First-principles data

Al3Ag, (111) film, about 9 Å thick, with Ga for the outermost Ag
functional: PBEsol
WF: 3.97 eV

orthorhombic PtPdSi₂ (Pmn2₁), (100) surface, 3.6 Å thick film
functional: PBEsol
WF: 4.94 eV

monoclinic CoNiSi₂ (P2₁), (001) surface, 4.5 Å thick film
functional: PBE
WF: 4.73 eV

orthorhombic ordered Zr₀.₅Ti₀.₅Si (Pmn2₁), (010) surface, 20.1 Å thick film
functional: PBEsol
WF: 2.66 eV

monoclinic Ti₂BC (P2₁/m), (100) surface, 4.4 Å thick film
functional: PBE
WF: 3.17 eV

orthorhombic MoPt (Pmma), (001) surface, 14.7 Å thick film
functional: PBEsol
WF: 5.23 eV

tetragonal Cu₂As (P4/nmm), (001) surface, 5.9 Å thick film
functional: PBE+D3(BJ)
WF: 4.89 eV

gallium monotelluride, Ge_Ga in a sheet, 1 in every 18 substituted
functional: optB88-vdW
WF: 4.02 eV

2H-metallic silver, (0001) surface, 19.1 Å thick film
functional: PBE
WF: 4.37 eV
expt.: Ag (Fm-3m): work function = 4.26 eV (flagged relatively uncertain, photoemission)

Hf5C2N3 (R-3m), (100) surface, 11.1 Å film
functional: PBE
WF: 4.74 eV

monoclinic TiTaGe₂Si₂ (C2), (100) surface, 4.3 Å thick film
functional: PBE
WF: 4.19 eV

tetragonal moly disilicide, (001) surface, 15.6 Å thick film
functional: LDA
WF: 4.55 eV
expt.: MoSi2 (I4/mmm): work function = 4.5 eV (approximate mid-value of reported values)

orthorhombic YAlSi (Cmcm), (100) surface, 8.0 Å thick film
functional: PBEsol
WF: 3.58 eV

TaMoC2 (P-6m2), (11-20) surface, 7.4 Å film
functional: PBEsol
WF: 4.22 eV

WSTe (Pm), sheet, 2 layers
functional: r2SCAN+rVV10
remark: doubtful
WF: 4.10 eV

orthorhombic indium(II) sulfide, (010) surface, 5.3 Å thick film
functional: PBEsol
WF: 4.55 eV